First-principles data

With r2SCAN+rVV10//rev-vdW-DF2, we obtain for SiH2OH* → SiHOH* + H* on Ru(0001) (remark: the same calculation in rev-vdW-DF2 missed its lab check; a bond is so stretched that an adsorbate may be little more than its pieces) an activation energy from the adsorbed reactant of 0.01 eV.
Calculations on the reaction MoF3* → MoF2* + F* on Si-terminated Mo5Si3(110) with rev-vdW-DF2 (remark: this method missed its lab check) yield an activation energy from the adsorbed reactant of 0.21 eV.
With rev-vdW-DF2, we obtain for the dissociation of adsorbed OH into adsorbed H and O on the Ni-terminated δ-Ni2Si(100) surface (lattice parameters b < a < c) (remark: this method missed its lab check) an activation energy from the adsorbed reactant of 1.19 eV.
Calculations on CH3CH(CH2)CH3(ads) → CH3C(CH2)CH3(ads) + H(ads) on Al-terminated Al3Ta(110) with optB88-vdW//rev-vdW-DF2 (remark: the same calculation in rev-vdW-DF2 missed its lab check) yield an activation energy from the adsorbed reactant of 0.94 eV.
Calculations on the reaction Ir(acac)(CO)2* → Ir(CO)2* + acac* on Ir(111) precovered with 2.5 acac per nm² (1.61 nm² cell, acac: acetylacetonate) with rev-vdW-DF2 (remark: this method missed its lab check on clean surfaces' barriers; DFT didn't follow the whole path) yield an activation energy from the adsorbed reactant of 1.18 eV, a transition-state energy referenced to the vapor-phase reactant of -0.29 eV and a transition-state energy relative to that on the clean surface, both referenced to the gas phase of 1.53 eV.
Calculations on the dissociation of adsorbed SiH3SiH2 into adsorbed SiH3 and SiH2 on the Si-terminated C54 TiSi2(111) surface with RPBE//rev-vdW-DF2 yield an activation energy from the adsorbed reactant of 0.15 eV.
With rev-vdW-DF2, we obtain for Ti(NH)Br* → TiBr* + NH* on N/Ti-terminated TiN(100) (remark: this method missed its lab check; the saddle has no imaginary mode on a rigid slab) an activation energy from the adsorbed reactant of 2.64 eV.
With rev-vdW-DF2, we obtain for the reaction CNH* → CN* + H* on Si-terminated PtSi(011) (axes b < a < c) (remark: this method missed its lab check; the saddle is mainly another motion than the bond's breaking) an activation energy from the adsorbed reactant of 0.23 eV.
With rev-vdW-DF2, we obtain for the reaction Al(acac)Cl2* → AlCl2* + acac* on Al-terminated θ-CuAl2(001) (acac: acetylacetonate) (remark: this method missed its lab check; an adsorbate has partly split; DFT didn't follow the whole path) an activation energy from the adsorbed reactant of 1.02 eV.
Calculations on CCHCHCCHC(C)O* → CCHCHCCHCC* + O* on Rh(211) with rev-vdW-DF2 (remark: this method missed its lab check) yield an activation energy from the adsorbed reactant of 0.83 eV.
With rev-vdW-DF2, we obtain for CH3N(CH3)NH* → N(CH3)2* + NH* on the N-terminated ε-TaN(10-11) surface (remark: this method missed its lab check) an activation energy from the adsorbed reactant of 0.27 eV.
Calculations on the surface reaction CH3CH2OH_ads → CH2CH2OH_ads + H_ads on Mo(110) with 5.3 × 10¹⁴ cm⁻² of preadsorbed Br (lateral cell area: 1.12 nm²) with rev-vdW-DF2 (remark: this method missed its lab check on clean surfaces' barriers; the layer rearranges into a higher form than its reference, and a lower one may exist) yield an activation energy from the adsorbed reactant of 0.98 eV and an activation barrier for the back reaction starting from separately adsorbed products of 1.00 eV.